Task: estimate the r2SCAN-D4//ωB97X-D3(BJ) result for the gas-phase dissociative electron attachment e⁻ + EtNH2 → CH3CHNH2⁻ + H (parent molecule: ethylamine) (remark: not checked against measurements).
Answer: thermodynamic energy threshold E_thr at 0 K 4.24 eV

Task: estimate the HSE06 ΔSCF on r2SCAN+rVV10 geometries result for a Hf atom (in C8H21HfN2O; bonded to 2 N and O, and to 2 O of the surface) of the adsorbed product of the step O-Hf(NEt2)3* + H2O → O-Hf(NEt2)2(OH)* + HNEt2 (earlier: Hf(NEt2)4 binds at O-H and loses NEt2 as HNEt2) on hydroxylated m-HfO2(-111) with terminal and bridging OH coverages of 2.3 and 2.3 nm⁻² (coverage 0.76 per nm²) (remark: its lab check passed, but had no case like this; the product may have lower forms; less sure for a transition metal in a compound).
Answer: Hf 4f7/2 BE shift from the substrate signal -0.42 eV

Task: estimate the r²SCAN result for Mo_Ru at the Σ3 (112)[1-10] STGB in CsCl-type RuAl (substituting on the most compressed Ru site, one solute atom per 0.87 nm²) (remark: not checked against measurements; the host has moments that may be an artifact).
Answer: E_seg relative to a substitutional site in bulk RuAl (negative if bound) -0.10 eV

Q: What does LDA on r2SCAN+rVV10 geometries give for a shorted capacitor of wurtzite AlN (0001) between Co(0001) electrodes (8 cation planes thick, hcp Co strained to fit the film, abrupt single-domain model) (remark: the same calculation in HSE06 missed its lab check; an electrode reconstructed)?
A: The electron SBH at the interface on the tail side of the polarization vector is 2.56 eV, the electron SBH at the interface on the head side of the polarization vector is 2.63 eV, the hole injection barrier at the electrode from which the polarization points away is 1.76 eV and the p-type SBH (polarization into the interface) is 1.69 eV.

Task: estimate the LC-ωPBE-D3(BJ)/SMD//B3LYP-D4 result for the aqueous cleavage of the Si-N bond of SiF2-NH in the ring SiF2NH(SiH2NH)2 (a cluster model of silicon nitride) by acid hydrolysis with H3O⁺ (3 further explicit waters, etchant at 1 mol/L, a second alternative to the lowest path found, associative path) (remark: this method missed its lab check; rough, as a constrained structure stands in for a saddle; ωB97M-V's Si-N barriers are far below those from measured etch rates).
Answer: ΔG‡ at 25 °C (maximum rise in G from the reactants or any prior minimum) 68.7 kJ/mol

Q: What does scalar-relativistic r2SCAN give for an isolated pair of neutral W and Bi atoms (lowest electronic state found, spin-unrestricted) (remark: spin-contaminated, so the true ground state's may differ)?
A: The net number of unpaired electrons at 0.45 Å is 1, the net number of unpaired electrons at 2.2 Å is 3 and the net number of unpaired electrons at 2.4 Å is 3.

Task: estimate the ωB97X-D3(BJ) result for the transition state of the gas-phase reaction Ru(C2H5)Cp(CO) + C6H5OH → RuH(OC6H5)(C2H5)Cp(CO) (singlet path; second reactant: a molecular model of a phenolic hydroxyl; surface modeled: an oxidised carbon mask, or a resist).
Answer: imag. freq. (abs. value) 1074 cm^-1 and net charge of the first reactant fragment from Hirshfeld population analysis 0.22 e

Task: estimate the transition-state theory on rev-vdW-DF2//r2SCAN+rVV10 result for the reaction [C5H7O2]* + HfCp2Me2 → Me* + [C5H7O2]Hf(C5H5)2Me* (HfCp2Me2 = bis(cyclopentadienyl)dimethylhafnium) at a full inhibitor layer of acetylacetone (enol) (bound by Hacac → C5H7O2* + ½ H2; 2.7 per nm²) on bare W(110) (1.48 nm² cell, gas at 10 Pa) (remark: not checked against measurements; an unconfirmed saddle; with estimated vibrations).
Answer: log10(net TOF / s⁻¹) at 150 °C, without competing reactions -23.8, log10(net TOF / s⁻¹) at 250 °C, without competing reactions -20.0 and log10(net TOF / s⁻¹) at 350 °C, without competing reactions -17.5

Task: estimate the GGA-PBEsol result for a single Rh adatom at an Ti-substituted B-type step of Rh(111), with every second edge atom replaced by Ti (remark: the same calculation in r2SCAN+rVV10 missed its lab check on barriers; the adatom is metastable, as it's lower once it enters or rearranges the surface; the added element's arrangement is assumed).
Answer: activation energy for adatom hopping on the upper terrace 0.202 eV, barrier to adatom hopping along the ascending step edge, on the lower terrace side 0.593 eV, Ea for step descent by hopping (initial state at the upper step edge) 0.794 eV, Ehrlich–Schwöbel barrier via hopping (saddle-point energy at the step minus that on the terrace) 0.073 eV, push-out barrier for step descent, from the upper edge 0.012 eV and saddle-point energy for step descent by exchange relative to the terrace-diffusion saddle point -0.709 eV

Task: estimate the ωB97X-D3(BJ) result for gaseous TiH(NHMe)3⁺ (doublet, rearranged, cation of: hydridotris(methylamido)titanium).
Answer: zero-point energy correction 4.775 eV

Q: What does r²SCAN give for Al-substituted Pbca Hf0.5Zr0.5O2 (antipolar orthorhombic), Al/(all cations) = 6.25%, compensating O vacancy site fraction = 1.56% (clamped to the polar phase's (111) plane at -1% biaxial strain, in its own lowest orientation, one quasi-random Hf15Zr15Al2O63 cell) (remark: not checked against measurements)?
A: The shortest axis of the pseudocubic unit cell is 4.993 Å, the length of the middle pseudocubic axis is 5.045 Å and the longest pseudocubic lattice parameter is 5.212 Å.

Q: What does HSE06 (relaxed in HSE06) give for low-density a-InGaZnO4 (5.24 g/cm³) with interstitial H (mean over sites) (remark: a learned potential made the glass; not checked against measurements; some of its traps are shallow in r2SCAN, and may ionise in a larger cell)?
A: The hydride-to-hydroxyl conversion energy at charge -1 with two electrons trapped beside the OH is -0.64 eV.

Q: What does transition-state theory on HSE06-D3(BJ)//r2SCAN+rVV10 give for the reaction N-H* + Ru(tmm)(CO)3 → N-Ru(CO)3(tmm·H)* (Ru(tmm)(CO)3 = tricarbonyl(trimethylenemethane)ruthenium) at a full inhibitor layer of pivalic acid (bound by tBuCOOH + NH2* → C5H9O2* + NH3; 3.4 per nm²), less one molecule per cell, on amorphous Si3N4 with surface densities of 4.3 NH2 and 4.3 NH per nm² (1.16 nm² cell, gas at 10 Pa) (remark: not checked against measurements; from a constrained structure, not a true saddle; its edge-sharing tetrahedra may be unusually reactive; one patch of a glass that a learned potential made; the slab has a lower form; with estimated vibrations)?
A: The log10 of the rate constant from the adsorbed state in s⁻¹ at 250 °C is -8.0.

Task: estimate the B2GP-PLYP-D3(BJ)//ωB97X-D3(BJ) result for the gas-phase ion-pair formation e⁻ + SnH3(iPr) → SnH2(iPr)⁺ + H⁻ + e⁻ (remark: not checked against measurements).
Answer: thermodynamic energy threshold E_thr at 0 K 9.50 eV

Task: estimate the ωB97X-D3(BJ) result for gaseous SeMeBr⁻ (doublet, anion of: bromo(methyl)selenium).
Answer: net atomic charge of selenium in the Hirshfeld scheme -0.26 e, total Hirshfeld charge of the methyl group -0.12 e, net atomic charge of bromine in the Hirshfeld scheme -0.61 e, Se Hirshfeld spin population 0.67, integrated Hirshfeld spin density on the methyl group 0.04 and Br Hirshfeld spin population 0.29

Q: What does HSE06 on r2SCAN geometries give for hexagonal ZnO (P63mc) with Y substituting for 2.78% of the Zn atoms (1.2×10²¹ cm⁻³) (periodic array of neutral dopants, at the undoped r2SCAN lattice, no spin-orbit coupling) (remark: not checked against measurements)?
A: The penetration of the Fermi level into the conduction band is 1.192 eV.